DFT results

With PET-OMAD-S (machine-learned potential), we obtain for Y2InGa in Amm2 (remark: without LO-TO splitting) a top optical phonon of 188 cm⁻¹.
With HSE06 hybrid DFT, we obtain for In4AlPAs4 in R3m (remark: without LO-TO splitting) a top optical phonon of 365 cm⁻¹.
With r2SCAN meta-GGA, we obtain for α-B in R3̄m, rhombohedral (pressure: 2.5 GPa) (remark: without LO-TO splitting) a top optical phonon of 1208 cm⁻¹.
With r2SCAN meta-GGA, we obtain for Ni₃Sn₄ in C2/m, monoclinic (+1.2% shear, axes [010] and [100]) (remark: without LO-TO splitting) a top optical phonon of 242 cm⁻¹.
With GGA-PBEsol, we obtain for MgFeF6 in R-3 (remark: without LO-TO splitting) a top optical phonon of 614 cm⁻¹.
Calculations on Sc₃NiGa₃Ge₂ in P6̄2m, hexagonal with GGA-PBEsol (remark: without LO-TO splitting) yield a top optical phonon of 270 cm⁻¹.
With BEEF-vdW, we obtain for Y₂Si₂S₇ in C2/m, monoclinic (remark: without LO-TO splitting) a top optical phonon of 513 cm⁻¹.
With r2SCAN meta-GGA, we obtain for NaMgCuSe₂ in P2/c, monoclinic (remark: without LO-TO splitting) a top optical phonon of 335 cm⁻¹.
With rVV10, we obtain for SiTe₂ in Ibam, orthorhombic (remark: without LO-TO splitting) a top optical phonon of 380 cm⁻¹.
With BEEF-vdW, we obtain for SrMg2As2 in I4/mmm (remark: without LO-TO splitting) a top optical phonon of 306 cm⁻¹.
Calculations on NbRh₃ in Pm3̄m, cubic with WC (remark: without LO-TO splitting) yield a top optical phonon of 218 cm⁻¹.
With r2SCAN meta-GGA, we obtain for FrTl₂NbS₄ in I4̄2m, tetragonal (uniaxial strain ε = +1.6% along [110]) (remark: without LO-TO splitting) a top optical phonon of 419 cm⁻¹.
Calculations on WMo₈ in I4/mmm, tetragonal (ε_biax = +2.4% in the (100) plane) with PET-MAD-S 1.6 (machine-learned potential) (remark: without LO-TO splitting) yield a top optical phonon of 239 cm⁻¹.
Calculations on MoRu3Al2 in P4/mmm with HSE12s (remark: without LO-TO splitting) yield a top optical phonon of 400 cm⁻¹.
With GGA-PBEsol, we obtain for Sn₃Ge₁₁ in R3m, rhombohedral (remark: without LO-TO splitting) a top optical phonon of 273 cm⁻¹.
Calculations on LaCu2B2C in I4/mmm with PET-MAD-S 1.6 (machine-learned potential) (remark: without LO-TO splitting) yield a top optical phonon of 1130 cm⁻¹.